When hexagonal TiNbSnC [P6₃mc, No. 186] is calculated with r²SCAN, the distance between the nearest titanium and carbon atoms is 2.13 Å, the distance between the nearest niobium and carbon atoms is 2.22 Å and the distance between the nearest titanium and tin atoms is 2.95 Å.
When tetragonal Y₄CuIn₃ [P4/mmm, No. 123] is calculated with r²SCAN, the plasma energy is 3.31 eV, the √⟨v_F²⟩ is 4.15 ×10⁵ m/s, the product of resistivity and mean free path is 21.0 ×10⁻¹⁶ Ω m², the minimum unscreened plasma frequency is 2.47 eV, the ħω_p (max) is 3.66 eV and the ρ0λ along the best axis is 18.0 ×10⁻¹⁶ Ω m².
We ran r2SCAN shifted to the HSE06 gap + SOC on PbZn(SO4)2 [R-3] and found that its lowest photon energy with direct absorption coefficient α_dir ≥ 1 μm⁻¹ is 5.52 eV, its calculated optical absorption onset relative to Eg is 0.18 eV, its lowest photon energy with direct absorption coefficient α_dir ≥ 10 μm⁻¹ is 5.62 eV, its direct absorption coefficient at 589 nm is 0.00 per μm and its ideal solar cell efficiency for a 0.5 μm thick absorber with direct absorption only is 0.0 %.
We ran r2SCAN+rVV10 on As4Se2S3 [C2/c] and found that its mean atomic volume is 25.6 Å³/atom.
We ran r2SCAN + SOC on cubic K₄CaZn₃F₁₂ [Im3̄m, No. 229] and found that its valence-band spin splitting is 0.00 meV, its α (VB spin splitting) is 0.00 eV Å, its SOC-induced conduction-band spin splitting is 0.00 meV and its CB spin-splitting coefficient α is 0.00 eV Å.
When Hf3Ti2Sb3 [P63/mcm] is calculated with r²SCAN, the Sb 5p orbital occupancy per atom is 3.6 and the normalized first moment of the occupied Sb 5p projected density of states about EF is -4.36 eV.
We ran r²SCAN on triclinic Li₃MnTi₂Se₆ [P1̄, No. 2] and found that its distance between the nearest titanium and selenium atoms is 2.54 Å, its distance between the nearest manganese and selenium atoms is 2.66 Å and its distance between the nearest lithium and selenium atoms is 2.71 Å.
We ran r²SCAN on tetragonal La₂PdAu₃Sn₄ [P4̄m2, No. 115] and found that its distance between the nearest gold and tin atoms is 2.65 Å, its distance between the nearest palladium and tin atoms is 2.70 Å and its distance between the nearest lanthanum and palladium atoms is 3.50 Å.
We ran r²SCAN on monoclinic SrHCl₃ [P2₁/c, No. 14] and found that its second-order elastic constant C11 is 38.6 GPa, its second-order elastic constant C12 is 22.0 GPa, its second-order elastic constant C13 is 25.6 GPa, its second-order elastic constant C22 is 36.4 GPa, its second-order elastic constant C23 is 19.9 GPa and its second-order elastic constant C33 is 44.4 GPa.
We ran r2SCAN+rVV10 on cubic Sr₃ZnO [Pm3̄m, No. 221] and found that its net magnetic moment μ is 0.00 μB/atom.
When tetragonal CsClF₄ [I4/mcm, No. 140] is calculated with r²SCAN, the absolute value of eQV_zz/h at the chlorine nucleus is 149 MHz, the highest-frequency Cl NQR line is 74.7 MHz, the principal EFG component Vzz at the F site is 23.7 ×10²¹ V/m² and the (Vxx − Vyy)/Vzz at the F site is 0.08.
We ran r2SCAN+rVV10 on Np-237 Mossbauer data on monoclinic Tl₂ScNpS₄ [P2/m, No. 10] and found that its δ(Np) relative to NpAl₂ is 17 mm/s.
When trigonal LaGaSn [P3m1, No. 156] is calculated with r²SCAN, the Fermi-level DOS projected onto La 5d orbitals (per eV per La atom) is 0.053, the Fermi-level DOS projected onto La 4f orbitals (per eV per La atom) is 0.011, the Fermi-level DOS projected onto Ga 4s orbitals (per eV per Ga atom) is 0.006, the Fermi-level DOS projected onto Ga 4p orbitals (per eV per Ga atom) is 0.014, the Fermi-level DOS projected onto Sn 5s orbitals (per eV per Sn atom) is 0.002 and the Fermi-level DOS projected onto Sn 5p orbitals (per eV per Sn atom) is 0.024.
We ran r²SCAN on cubic Ti₈ON₇ [Fm3̄m, No. 225] and found that its interband ε2 at 0.5 eV is 72, its interband ε2 at 0.75 eV is 82, its interband ε2 at 1 eV is 65, its interband ε2 at 1.25 eV is 26, its interband ε2 at 1.5 eV is 15 and its interband ε2 at 2 eV is 6.4.
We ran r2SCAN+U on rhombohedral TiSb₃(PO₄)₆ [R3, No. 146] and found that its second-order elastic constant C11 is 109 GPa, its second-order elastic constant C12 is 17.0 GPa, its second-order elastic constant C13 is 39.5 GPa, its second-order elastic constant C33 is 83.8 GPa, its second-order elastic constant C44 is 54.7 GPa and its second-order elastic constant C14 is -4.9 GPa.
We ran r²SCAN on ScVB4 [P6/mmm] and found that its interband ε2 at 3 eV is 13 and its interband ε2 at 5 eV is 8.9.